triclinic NaAg3Ge2S6 (P1, #1)
functional: MACE-MPA-0 (machine-learned potential)
remark: doubtful: the cell and its end members may not have kept one structure
ΔE_mix vs. Cmc21 Ag2GeS3 and Cmc21 Na2GeS3: 3.149 meV per atom

monoclinic NaAgGeS3 (P21, #4)
functional: DFT-r2SCAN
remark: doubtful: the cell and its end members may not have kept one structure
ΔE_mix vs. Cmc21 Ag2GeS3 and Cmc21 Na2GeS3: 5.970 meV per atom